Computed values

At the r²SCAN level, CuScSiTe4 (space group I-4) shows a density of 4.728 g/cm³, a mean distance to the nearest neighbour of 2.580 Å, a lattice constant a of 6.399 Å, a lattice constant c of 11.10 Å and a mean distance from the Sc site to its 4 nearest neighbours of 2.814 Å.
At the DFT-LDA level, Si$_5$C (space group Imm2) shows a density of states within about 0.2 eV of the Fermi level of 0.080 states/eV per atom, a Drude plasma energy (mean over directions) of 1.568 eV and a resistivity times mean free path, ρλ (mean over directions) of 92.72 10⁻¹⁶ Ω m².
At the HSE level, Pd$_7$Pb (space group I4/mmm) shows a lowest optical phonon at the zone centre (negative if imaginary) of 81.13 cm⁻¹.
At the rVV10 level, Hf$_2$NbS$_3$Te$_3$ (space group P3m1) shows a lowest optical phonon at the zone centre (negative if imaginary) of 18.53 cm⁻¹.
At the MS2 level, AgLiIn$_2$Se$_4$ (space group I$\bar{4}$) (remark: doubtful: it includes the strain energy of another functional's geometry) shows a formation energy of -0.65 eV/atom.
At the rigid-ion Morse (force field) level, rock-salt BaO (space group Fm-3m) (-2.4% biaxial strain in the (001) plane) shows a volume of 19.9 Å³/atom.
According to HSE, CaTi$_2$N$_3$ (space group Immm) has a density of states within about 0.2 eV of the Fermi level of 0.295 states/eV per atom, a shear modulus (Hill average) of 107.2 GPa, a Young's modulus (Hill average) of 269.9 GPa, a Poisson's ratio (Hill average) of 0.258, a longitudinal speed of sound in a polycrystal of 8.854 km/s and a transverse speed of sound in a polycrystal of 5.054 km/s.
According to PET-OMat-S (machine-learned potential), LaTaN$_2$Te (space group P4mm) (remark: without LO-TO splitting) has a highest zone-center phonon frequency of 548 cm-1.
According to r²SCAN, WV$_2$B$_6$ (space group P6/mmm) has a formation energy of -0.55 eV/atom.
According to GGA-PBEsol, magnesium telluride (space group F$\bar{4}$3m) (biaxially strained by -0.8% in the (001) plane) has a long-wavelength refractive index (mean over directions) of 2.364 and a birefringence (extraordinary less ordinary index) of 0.006.
At the HISS+SOC level, ZnGa$_2$SeS$_3$ (space group Cm) shows a calculated band gap of 3.23 eV.
According to GGA-PBEsol, HgSnZn$_2$Te$_4$ (space group I$\bar{4}$) (remark: without LO-TO splitting) has a highest zone-center phonon frequency of 177 cm-1.
At the r²SCAN level, Hf$_2$CoN (space group Cmcm) (-2.4% axial strain in the [010] direction) shows a density of states within about 0.2 eV of the Fermi level of 0.626 states/eV per atom, an energy relative to the unstrained cell of 6.287 meV/atom and a uniaxial stress, positive in tension of -6.192 GPa.
At the r²SCAN level, B$_3$N$_2$P (space group I$\bar{4}$m2) (P = 5 GPa) shows a volume of 7.5 Å³/atom.
According to OFR2, Mg$_2$CdZnSe$_2$S$_2$ (space group Amm2) has a volume of 23.7 Å³/atom.
According to AM05, SrAg$_2$PbCl$_6$ (space group R$\bar{3}$) (remark: doubtful: it includes the strain energy of another functional's geometry) has a formation energy of -1.19 eV/atom.
According to r²SCAN+D3(BJ)-ATM, K$_2$SeS (space group P6$_3$mc) has a calculated band gap of 1.57 eV.
According to r²SCAN+D4, In$_2$GaAlSb$_4$ (space group P3m1) (remark: doubtful: it includes the strain energy of another functional's geometry) has a formation energy of -0.19 eV/atom.
According to r²SCAN, LaMoN$_3$ (space group Cmcm) has a formation energy of -1.05 eV/atom.
According to r²SCAN+D3(BJ), LaIrH$_6$ (space group R$\bar{3}$m) (+2.4% biaxial strain in (11$\bar{2}$0), no Poisson relaxation) has a static dielectric constant of 30.8.
At the PET-OMAD-S (machine-learned potential) level, TiWRu$_6$ (space group P4/mmm) (remark: without LO-TO splitting) shows a highest zone-center phonon frequency of 233 cm-1.
At the HSE level, Zr$_4$TaAl (space group Amm2) shows a formation energy of -0.09 eV/atom.
At the PET-OMAD-S (machine-learned potential) level, MgSnZn$_2$Te$_4$ (space group I$\bar{4}$) shows a volume of 33.0 Å³/atom.
According to HSE, Mg$_3$RhGa$_2$ (space group Immm) (remark: doubtful: it relaxed to a cell whose proportions differ from the given one's by over 8%) has a lowest optical phonon at the zone centre (negative if imaginary) of 72.73 cm⁻¹.